compound & space group & method & density of states within about 0.2 eV of the Fermi energy [states/eV per atom] \\
\hline
Re3Si4 & I4/mmm & SG4 & 0.391 \\
CuSnSb$_2$ & No. 65 & HISS & 0.420 \\